Relaxed structures from a DFT study of interstitial Mg at the threading screw (c-type) dislocation in AlN (P63mc)

They can include metastable forms and reference structures, such as a clean host or a free molecule. Learned potentials proposed many of the starting structures, and made any amorphous part.

The defect in the dipole's cell (Al336MgN336, charge -1, net moment 1 μB), relaxed in r2SCAN:
673
Lattice="17.0646 -18.8737 2.4891 20.2065 18.8737 -2.4891 0 0 9.9566" pbc="T T T"
N 26.642 11.681 -1.422
N 15.86 14.312 -1.364
N 17.384 11.661 -1.343
N 20.458 11.694 -1.215
N 23.549 11.7 -1.242
N 18.914 14.405 -1.136
N 22.009 14.405 -1.073
Al 14.228 9.881 -1.013
Al 26.667 9.878 -0.873
Al 15.792 7.218 -0.809
Al 17.349 9.879 -0.764
Al 15.803 12.534 -0.843
N 20.456 17.111 -0.847
Al 25.091 7.211 -0.728
Al 20.444 9.893 -0.652
Al 23.55 9.898 -0.687
Al 25.117 12.578 -0.683
Al 18.888 7.191 -0.63
Al 21.988 7.201 -0.6
Al 18.896 12.59 -0.643
Al 22.003 12.59 -0.587
Al 17.336 15.287 -0.575
Al 17.331 4.503 -0.531
Al 23.527 4.515 -0.47
Al 20.428 4.503 -0.43
Al 20.451 15.283 -0.427
Al 18.877 1.809 -0.194
Al 21.959 1.811 -0.163
Al 25.018 1.822 -0.22
N 4.925 4.51 -0.12
Al 17.308 -0.883 0.125
Al 20.422 -0.884 0.129
Al 1.823 0.884 0.051
Al 4.908 0.881 0.071
Al 32.873 0.938 0.095
Al 36.007 0.879 0.065
N 32.847 4.53 0.125
N 7.983 4.615 0.096
Al 14.116 -0.926 0.215
Al 23.524 -0.88 0.197
Al 7.943 0.923 0.245
N 9.334 2.075 0.174
N 28.043 -2.046 0.319
Al 26.602 -0.917 0.413
N 9.595 7.204 0.415
Al 15.767 -3.583 0.51
Al 6.458 3.594 0.473
N 11.068 -4.507 0.601
Al 25.079 -3.59 0.608
N 11.155 4.502 0.598
N 11.15 9.883 0.566
N 29.776 -4.528 0.701
Al 11.058 1.492 0.679
N 29.685 4.452 0.65
Al 12.666 -3.536 0.831
Al 31.344 3.492 0.769
Al 7.978 6.347 0.814
N 12.704 7.198 0.774
Al 26.605 -6.338 0.939
Al 9.446 3.77 0.886
N 28.179 7.183 0.879
N 14.256 9.883 0.888
N 7.979 -4.49 1.049
Al 28.1 -3.73 1.04
N 31.493 -1.974 1.031
Al 29.725 -1.385 0.997
N 12.864 1.958 1.05
N 26.63 9.874 1.027
N 14.271 4.548 1.114
N 15.808 7.202 1.091
N 17.36 9.886 1.134
N 15.818 12.57 1.051
Al 11.13 -6.292 1.176
N 9.564 -1.744 1.215
N 26.567 4.527 1.171
Al 29.778 6.247 1.245
Al 11.113 6.301 1.18
N 25.056 7.207 1.168
N 20.442 9.897 1.249
N 23.531 9.904 1.213
N 25.092 12.595 1.219
Al 9.57 -8.999 1.311
Al 29.739 -6.314 1.288
N 4.904 -4.477 1.333
N 18.889 7.179 1.269
N 21.974 7.192 1.301
Al 12.669 8.992 1.333
N 18.906 12.606 1.257
N 21.996 12.605 1.313
N 17.362 15.318 1.32
N 17.33 4.47 1.368
N 23.503 4.492 1.431
Al 8.016 -6.306 1.546
Al 9.566 -3.625 1.506
N 6.435 -1.778 1.516
N 34.408 -1.737 1.533
N 20.418 4.476 1.47
Al 28.221 8.971 1.462
Al 14.228 11.677 1.475
N 20.457 15.306 1.471
Al 31.337 -3.698 1.587
N 3.356 -1.77 1.642
N 15.753 1.743 1.604
N 27.913 1.842 1.571
Al 12.695 3.676 1.572
Al 14.229 6.339 1.591
Al 15.784 9 1.629
N 18.854 1.767 1.707
N 21.936 1.774 1.739
N 24.957 1.79 1.677
Al 28.137 3.677 1.698
Al 26.635 6.326 1.664
Al 25.093 8.996 1.727
Al 26.652 11.648 1.661
Al 17.345 11.678 1.737
Al 15.794 14.363 1.698
Al 17.325 6.293 1.832
Al 18.889 8.986 1.807
Al 21.991 8.997 1.844
Al 23.55 11.689 1.837
Al 6.47 -3.613 1.905
N 1.817 0.926 1.949
Al 15.76 3.602 1.937
Al 20.431 6.295 1.938
Al 23.533 6.307 1.893
Al 20.443 11.691 1.861
Al 18.885 14.391 1.94
N 17.297 -0.933 2.02
N 20.42 -0.925 2.031
N 4.912 0.928 1.975
N 35.979 0.936 1.958
N 32.775 1.021 2.026
Al 25.067 3.624 2.03
Al 22 14.383 2.005
Al 3.358 -3.6 2.054
N 14.09 -0.981 2.136
N 23.534 -0.924 2.104
Al 32.797 -0.893 2.131
Al 29.264 0.626 2.148
N 7.948 0.935 2.108
Al 18.866 3.6 2.108
Al 21.969 3.606 2.138
Al 7.888 -0.892 2.215
Al 10.679 -0.733 2.198
Al 14.122 0.942 2.208
Al 20.444 17.073 2.231
N 18.886 -14.367 2.3
N 18.871 -3.611 2.29
N 21.986 -3.609 2.329
Al 1.8 -0.908 2.338
Al 4.896 -0.913 2.317
N 26.633 -0.919 2.29
Al 35.953 -0.903 2.309
N 15.771 -14.356 2.363
N 15.751 -3.62 2.406
Al 17.299 0.907 2.367
Al 20.402 0.91 2.42
Al 23.473 0.918 2.449
Al 26.439 0.922 2.397
N 10.968 0.984 2.434
N 6.477 3.619 2.378
N 17.326 -11.678 2.491
N 20.434 -11.673 2.477
N 18.879 -8.984 2.522
N 17.32 -6.297 2.503
N 20.431 -6.291 2.465
N 25.1 -3.611 2.511
N 23.526 -11.644 2.611
N 15.77 -8.997 2.623
N 21.984 -8.973 2.569
N 23.545 -6.295 2.58
Al 3.363 1.783 2.647
N 14.209 -11.666 2.657
N 14.208 -6.342 2.693
N 12.638 -3.687 2.736
Al 15.739 -1.772 2.749
Al 18.867 -1.782 2.701
Al 21.981 -1.781 2.742
Al 34.414 1.793 2.675
N 9.551 3.69 2.744
N 31.295 3.698 2.691
N 8.023 6.322 2.714
Al 17.331 -15.289 2.825
Al 20.429 -15.294 2.831
N 25.099 -8.994 2.76
N 26.646 -6.325 2.838
Al 6.44 1.783 2.763
Al 14.23 -15.282 2.95
N 12.639 -8.995 2.871
Al 20.429 -4.475 2.95
N 28.181 -3.684 2.932
Al 25.098 -1.772 2.896
N 29.766 -1.142 2.881
Al 18.882 -12.593 3.013
N 11.068 -11.685 2.963
Al 17.328 -4.479 2.987
Al 9.492 1.844 3.041
Al 4.912 4.485 2.955
Al 15.781 -12.589 3.097
Al 21.973 -12.586 3.076
Al 17.337 -9.895 3.135
Al 20.429 -9.884 3.112
Al 18.883 -7.182 3.085
Al 21.977 -7.173 3.127
N 11.083 -6.307 3.076
Al 23.532 -4.476 3.059
N 11.154 6.272 3.08
N 29.734 6.309 3.147
Al 23.514 -9.87 3.239
N 9.53 -8.994 3.208
Al 15.792 -7.205 3.196
N 29.776 -6.308 3.189
Al 14.242 -4.544 3.184
Al 31.349 1.959 3.241
Al 7.977 4.519 3.228
Al 32.895 4.536 3.164
N 12.704 8.966 3.233
Al 12.674 -12.584 3.327
Al 14.232 -9.89 3.306
Al 25.069 -7.197 3.317
Al 12.729 -1.965 3.326
N 7.957 -6.334 3.446
Al 26.597 -4.523 3.361
N 9.426 -3.73 3.376
Al 28.215 -1.869 3.375
N 28.188 8.989 3.363
N 14.266 11.659 3.374
Al 26.629 -9.88 3.495
Al 12.678 -7.209 3.472
N 31.342 -3.61 3.474
N 12.664 3.515 3.47
N 28.058 3.791 3.543
N 14.243 6.266 3.485
Al 9.562 7.19 3.486
N 15.807 8.967 3.527
Al 11.119 -9.908 3.604
Al 28.183 -7.195 3.616
N 26.588 6.354 3.561
N 25.071 9.006 3.626
Al 11.119 9.882 3.646
N 17.379 11.66 3.632
N 26.634 11.669 3.562
N 15.867 14.334 3.583
Al 11.101 -4.52 3.665
Al 11.07 4.493 3.696
Al 29.751 4.525 3.728
N 17.341 6.263 3.73
N 18.905 8.968 3.705
N 21.99 8.989 3.744
N 23.546 11.704 3.737
Al 9.566 -7.217 3.831
Al 29.735 -4.519 3.784
N 6.432 -3.579 3.815
N 10.967 -1.382 3.8
N 29.615 1.389 3.754
N 15.777 3.557 3.828
N 20.435 6.273 3.837
N 23.519 6.289 3.793
N 20.457 11.691 3.762
N 18.919 14.396 3.842
N 25.052 3.597 3.933
Al 12.658 7.186 3.865
Al 28.215 7.198 3.95
N 22.013 14.405 3.906
N 3.344 -3.573 3.954
N 32.831 -0.82 4.035
N 18.874 3.57 4.006
N 21.967 3.576 4.037
Al 14.225 9.875 3.968
Al 31.173 -1.795 4.141
N 7.911 -0.873 4.062
N 14.115 0.86 4.123
Al 26.66 9.875 4.109
Al 15.802 12.55 4.122
N 20.474 17.105 4.131
Al 7.968 -4.6 4.165
Al 9.29 -2.063 4.201
N 1.804 -0.877 4.237
N 4.889 -0.878 4.216
N 35.967 -0.869 4.204
N 26.523 0.886 4.249
Al 14.189 4.483 4.168
Al 15.77 7.186 4.169
Al 17.34 9.873 4.211
N 17.298 0.873 4.259
N 20.412 0.88 4.317
N 23.501 0.885 4.348
Al 12.445 1.76 4.281
Al 27.96 2.049 4.266
Al 26.589 4.615 4.29
Al 18.877 7.185 4.346
Al 25.076 7.231 4.254
Al 20.44 9.891 4.326
Al 23.544 9.904 4.293
Al 18.895 12.583 4.335
Al 25.116 12.581 4.296
Al 4.901 -4.504 4.412
Al 17.303 4.491 4.444
Al 21.981 7.201 4.38
Al 22.002 12.591 4.392
Al 17.345 15.273 4.407
N 3.404 1.813 4.545
Al 20.42 4.499 4.547
Al 23.523 4.513 4.507
Al 20.455 15.28 4.55
N 15.805 -1.826 4.644
N 18.894 -1.81 4.6
N 22.011 -1.807 4.643
Al 34.358 -1.787 4.593
Al 15.697 1.799 4.623
N 34.52 1.863 4.556
N 17.327 -15.251 4.725
N 20.436 -15.26 4.731
Al 3.349 -1.808 4.727
Al 6.435 -1.812 4.652
N 6.533 1.807 4.664
N 14.213 -15.227 4.843
N 25.164 -1.804 4.803
Al 18.849 1.806 4.778
Al 21.96 1.814 4.824
Al 25.054 1.83 4.796
N 18.885 -12.572 4.912
N 17.335 -4.504 4.886
N 20.446 -4.494 4.851
N 9.715 1.85 4.899
N 4.951 4.5 4.858
N 15.772 -12.561 4.996
N 21.99 -12.569 4.976
N 17.336 -9.888 5.034
N 20.44 -9.879 5.013
N 18.889 -7.189 4.985
N 21.998 -7.183 5.028
N 23.567 -4.494 4.963
Al 1.841 0.887 5.026
Al 36.03 0.897 5.022
Al 17.328 -17.085 5.124
N 23.542 -9.875 5.138
N 15.793 -7.223 5.094
N 14.269 -4.616 5.08
Al 17.346 -0.884 5.092
Al 20.445 -0.883 5.107
Al 4.947 0.878 5.06
Al 33.018 0.952 5.126
N 31.646 2.15 5.062
N 8.064 4.511 5.118
N 32.94 4.662 5.059
N 12.656 -12.522 5.215
N 14.215 -9.868 5.204
N 25.105 -7.203 5.214
N 12.912 -2.079 5.16
Al 14.303 -0.929 5.241
Al 23.564 -0.877 5.176
Al 8.14 0.917 5.172
N 26.671 -4.521 5.251
N 28.362 -1.806 5.293
Al 15.781 -14.387 5.446
Al 18.882 -14.392 5.378
N 26.662 -9.894 5.394
N 12.651 -7.205 5.374
Al 18.891 -3.577 5.37
Al 21.995 -3.574 5.409
Al 26.719 -0.869 5.39
N 9.609 7.19 5.383
N 11.091 -9.884 5.505
N 28.223 -7.212 5.515
Al 20.438 -6.273 5.544
Al 15.793 -3.598 5.472
Al 6.483 3.576 5.468
N 11.151 9.872 5.544
Al 17.338 -11.692 5.569
Al 20.431 -11.685 5.556
Al 18.887 -8.983 5.599
Al 21.979 -8.973 5.65
Al 17.343 -6.285 5.578
N 11.09 -4.506 5.565
Al 25.102 -3.57 5.602
Al 29.949 1.47 5.574
N 11.178 4.496 5.589
N 29.729 4.536 5.611
Al 14.237 -11.672 5.728
Al 23.514 -11.671 5.698
Al 15.799 -9.001 5.703
N 9.537 -7.202 5.731
Al 23.539 -6.274 5.659
N 29.799 -4.537 5.676
Al 11.182 -1.507 5.655
Al 25.079 -8.988 5.838
Al 14.269 -6.352 5.785
Al 9.582 3.521 5.808
Al 31.454 3.829 5.805
Al 8.018 6.29 5.785
N 12.701 7.183 5.76
Al 12.678 -8.999 5.949
Al 26.635 -6.299 5.914
Al 12.799 -3.777 5.866
N 28.179 7.209 5.853
N 14.257 9.868 5.865
Al 11.124 -11.683 6.046
Al 28.202 -3.591 5.975
N 9.375 -1.966 6.014
N 26.639 9.9 6.008
N 15.846 12.522 6.02
Al 11.129 -6.308 6.14
N 7.967 -4.555 6.069
N 31.408 -1.878 6.063
N 28.144 1.91 6.12
N 14.26 4.479 6.05
N 15.803 7.18 6.063
N 17.366 9.864 6.109
N 12.678 1.73 6.218
N 26.593 4.549 6.183
Al 11.111 6.279 6.17
Al 29.774 6.296 6.238
N 18.893 7.173 6.246
N 25.066 7.215 6.153
N 20.447 9.893 6.227
N 23.536 9.908 6.192
N 18.915 12.595 6.237
N 25.103 12.607 6.195
Al 9.573 -8.998 6.285
Al 29.739 -6.307 6.281
N 4.904 -4.471 6.311
N 17.333 4.472 6.346
N 21.982 7.189 6.28
Al 12.671 8.981 6.311
N 22.005 12.606 6.291
N 17.38 15.295 6.316
N 20.431 4.473 6.448
N 23.524 4.48 6.407
Al 28.224 8.992 6.442
Al 14.237 11.663 6.445
N 20.471 15.303 6.449
Al 8.01 -6.345 6.548
Al 9.544 -3.686 6.534
Al 31.34 -3.673 6.508
N 34.44 -1.773 6.495
N 6.483 -1.75 6.548
N 15.808 1.771 6.527
Al 12.675 3.612 6.504
Al 14.224 6.294 6.544
N 3.375 -1.767 6.628
Al 28.176 3.643 6.615
Al 15.784 8.983 6.602
Al 26.674 11.684 6.639
Al 29.948 -1.023 6.714
N 18.884 1.77 6.678
N 21.988 1.773 6.721
N 25.12 1.766 6.69
Al 26.648 6.341 6.657
Al 25.102 9.008 6.707
Al 17.363 11.65 6.715
Al 15.845 14.281 6.693
Al 17.328 6.292 6.809
Al 18.896 8.977 6.785
Al 21.998 8.995 6.822
Al 20.453 11.687 6.84
Al 23.561 11.695 6.815
Al 6.476 -3.607 6.885
N 1.861 0.926 6.925
N 36.074 0.937 6.922
Al 15.768 3.606 6.914
Al 20.437 6.292 6.915
Al 23.543 6.303 6.868
Al 18.907 14.38 6.92
N 17.371 -17.048 7.018
Al 3.363 -3.598 7.037
N 17.343 -0.932 6.998
N 20.448 -0.923 7.008
N 4.963 0.929 6.954
N 33.141 0.943 6.968
Al 25.098 3.617 7.012
Al 22.015 14.383 6.983
N 14.297 -0.946 7.107
N 23.568 -0.927 7.072
Al 32.888 -0.881 7.106
N 30.378 0.686 7.098
N 8.163 0.974 7.092
Al 18.877 3.601 7.082
Al 21.986 3.604 7.12
Al 8.113 -0.95 7.161
Al 11.574 0.702 7.194
Al 14.358 0.88 7.22
Al 20.463 17.071 7.206
N 18.9 -14.367 7.279
N 15.792 -14.348 7.346
N 18.886 -3.609 7.27
N 21.997 -3.607 7.308
Al 1.818 -0.907 7.316
Al 4.935 -0.911 7.3
N 26.736 -0.937 7.293
Al 35.976 -0.902 7.271
Al 17.344 0.909 7.34
N 20.439 -6.293 7.444
N 15.774 -3.622 7.378
N 11.267 -1.014 7.423
Al 20.437 0.912 7.394
Al 23.557 0.916 7.412
Al 26.768 0.973 7.364
N 6.5 3.616 7.363
N 17.338 -11.673 7.469
N 20.446 -11.678 7.456
N 18.887 -8.984 7.5
N 21.993 -8.983 7.549
N 17.331 -6.298 7.479
N 25.111 -3.607 7.496
N 23.551 -11.678 7.594
N 14.236 -11.625 7.628
N 15.782 -8.983 7.602
N 23.55 -6.296 7.559
Al 3.399 1.783 7.622
N 31.341 3.732 7.645
N 25.101 -9.006 7.735
N 14.225 -6.326 7.686
N 12.695 -3.702 7.725
Al 18.894 -1.78 7.683
Al 22.003 -1.776 7.719
Al 6.516 1.766 7.698
Al 34.568 1.799 7.697
Al 31.633 1.871 7.72
N 9.61 3.675 7.713
N 8.036 6.333 7.676
Al 17.345 -15.287 7.806
Al 20.446 -15.295 7.809
N 26.647 -6.349 7.805
Al 15.81 -1.788 7.77
Al 14.244 -15.263 7.919
N 12.646 -8.979 7.85
Al 20.439 -4.476 7.928
N 28.194 -3.734 7.854
Al 25.126 -1.752 7.861
Al 4.925 4.479 7.937
Al 18.89 -12.593 7.991
N 11.084 -11.656 7.953
N 11.088 -6.28 8.041
Al 17.342 -4.483 7.962
Al 23.539 -4.474 8.04
Al 12.755 -1.859 8.034
Al 15.791 -12.577 8.07
Al 21.985 -12.596 8.057
Al 17.343 -9.891 8.115
Al 20.435 -9.888 8.091
Al 18.89 -7.183 8.063
Al 21.983 -7.179 8.105
N 11.158 6.295 8.071
N 29.722 6.258 8.141
Al 23.524 -9.891 8.216
N 9.534 -8.97 8.187
Al 15.804 -7.197 8.183
N 29.776 -6.324 8.18
Al 14.272 -4.526 8.212
Al 8.006 4.534 8.157
Al 32.911 4.526 8.192
N 12.706 8.978 8.211
Al 12.718 -12.508 8.319
Al 14.245 -9.864 8.287
Al 25.069 -7.21 8.29
Al 26.605 -4.552 8.308
Al 9.523 1.954 8.299
N 28.19 8.977 8.343
N 14.268 11.661 8.346
Al 12.682 -7.194 8.446
N 7.996 -6.274 8.443
N 31.437 -3.767 8.396
N 9.577 -3.529 8.432
Al 28.144 -1.989 8.428
N 12.816 3.717 8.373
N 14.283 6.322 8.445
Al 26.631 -9.895 8.471
N 29.864 -1.454 8.511
N 28.087 3.555 8.53
N 26.611 6.308 8.55
Al 9.563 7.194 8.469
N 15.818 8.986 8.502
Al 11.122 -9.883 8.587
Al 28.182 -7.205 8.597
N 25.082 8.997 8.604
Al 11.117 9.879 8.624
Al 11.172 -4.503 8.664
Al 29.758 -4.519 8.746
Al 29.764 4.437 8.709
Al 11.142 4.51 8.656
N 17.353 6.274 8.711
N 18.911 8.971 8.685
N 21.994 8.989 8.722
Al 9.582 -7.194 8.822
N 6.462 -3.564 8.776
N 11.281 1.359 8.788
N 15.807 3.571 8.824
N 20.442 6.275 8.815
N 23.525 6.286 8.767
Al 12.674 7.202 8.83
N 3.363 -3.572 8.935
N 25.043 3.585 8.906
Al 28.221 7.18 8.938
N 32.906 -0.87 8.986
N 18.889 3.572 8.981
N 21.971 3.578 9.017
Al 8.048 -4.491 9.124
Al 31.479 -2.054 9.143
N 8.124 -0.868 9.075
Mg 30.051 0.489 9.127
N 14.336 0.86 9.066
Al 9.789 -1.769 9.23
N 1.824 -0.879 9.215
N 4.942 -0.877 9.193
N 35.992 -0.872 9.174
N 17.35 0.873 9.239
Al 12.954 2.05 9.195
Al 26.626 4.536 9.239
Al 14.27 4.591 9.168
N 20.419 0.876 9.29
N 23.483 0.869 9.301
N 26.519 0.857 9.281
Al 4.931 -4.492 9.387
N 3.374 1.814 9.52
Al 6.54 -1.805 9.569
N 18.864 -1.81 9.583
N 21.981 -1.812 9.62
Al 34.408 -1.793 9.583
N 6.451 1.824 9.593
N 34.474 1.827 9.597
Al 27.986 1.886 9.642
N 31.432 1.918 9.605
N 20.452 -15.259 9.709
N 17.346 -15.249 9.708
Al 3.382 -1.806 9.697
N 15.727 -1.812 9.671
Al 15.802 1.805 9.665
N 14.236 -15.231 9.828
N 20.43 -4.495 9.829
N 25.083 -1.826 9.76
N 18.888 -12.568 9.891
N 17.309 -4.497 9.865
N 23.543 -4.506 9.94
N 12.548 -1.861 9.892
N 15.776 -12.552 9.97
N 21.994 -12.575 9.957
N 17.328 -9.877 10.014
N 20.436 -9.879 9.991
N 18.877 -7.185 9.964
N 21.987 -7.187 10.005
Al 17.382 -17.084 10.106
N 23.537 -9.882 10.113
N 15.767 -7.193 10.079
N 14.19 -4.518 10.103
N 12.67 -12.53 10.217
N 14.212 -9.864 10.186
N 25.084 -7.227 10.19
N 26.615 -4.599 10.208
N 12.635 -7.199 10.344
Al 18.874 -3.577 10.347
Al 15.796 -14.374 10.419
Al 18.895 -14.388 10.357
N 26.659 -9.894 10.372
Al 21.98 -3.577 10.386
Al 17.339 -11.685 10.547
Al 20.433 -11.685 10.534
N 11.085 -9.893 10.485
N 28.213 -7.218 10.499
Al 20.429 -6.273 10.522
Al 18.883 -8.979 10.579
Al 21.975 -8.975 10.625
Al 17.331 -6.277 10.561
Al 23.528 -6.282 10.635
Al 14.244 -11.668 10.718
Al 23.519 -11.674 10.668
Al 15.788 -8.984 10.683
N 9.54 -7.198 10.719
Al 25.07 -9 10.816
Al 14.227 -6.3 10.758
Al 12.672 -8.994 10.928
Al 11.115 -11.702 11.024
N 17.347 -17.055 12.006
